r²SCAN run on monoclinic Pd₅Zn₆ (C2/m), substitutional Pt on the Pd site (site 3 of 3), 1/15 substitution finished: substitution energy E_sub = -0.1 eV
GGA-PBEsol run on Ti3TaGa2N2 (P3m1), Cd substituting for Ga (next to 6 Ga and 6 Ti), 1 in 8 finished: substitution energy E_sub = 1.0 eV
vdW-DF2 run on tetragonal Hf₃TiN₄ (P4/mmm), substitutional C on the N site (next to 2 Hf and 4 Ti), 1/16 substitution finished: substitution energy E_sub = 1.0 eV
HSE06 run on BaAgSb (P-6m2), Bi substituting for Sb (site 2 of 2), 1 in 12 (remark: doubtful: it includes the strain energy of another functional's geometry) finished: substitution energy E_sub = 0.4 eV
r²SCAN+rVV10 run on trigonal SnPtS₃Te (P3m1), substitutional Br on the S site (site 2 of 3), 1/12 substitution finished: substitution energy E_sub = 0.8 eV
GGA-PBEsol run on orthorhombic MgScAg₂F₇ (Imm2), substitutional Br on the F site (site 1 of 6), 1/28 substitution finished: substitution energy E_sub = 2.2 eV
r²SCAN run on monoclinic Sb₂Se₃ (P2₁/m), substitutional Br on the Se site (site 3 of 3), 1/24 substitution (remark: doubtful: the cells may differ in a second way, such as a distortion that only some of them made, so their differences needn't come from the stated change) finished: substitution energy E_sub = -0.5 eV
GGA-PBEsol run on orthorhombic Fe₇Co (Fmmm), substitutional Au on the Co site, 1/4 substitution (remark: doubtful) finished: substitution energy E_sub = 1.3 eV